Computed values

With LAK on r²SCAN geometries, we obtain for an H atom (neighbours In at 1.81 Å (which has 4 O), In at 2.09 Å (5 O); nearest O at 2.42 and 2.65 Å) at an O vacancy holding two H (charge +2; as one H on metal and a hydroxyl; the missing O was bonded to 3 In; nearest metals In at 1.9 Å, In at 2.2 Å, In at 2.7 Å, In at 3.1 Å and In at 3.3 Å) in a-In-Zn-O (cation ratio In:Zn = 5:1) (remark: such values missed their lab check, which had only other elements; a learned potential made the glass) a nuclear quadrupole coupling constant C_Q of ²H of 0.051 MHz and a quadrupole asymmetry parameter η of 0.25.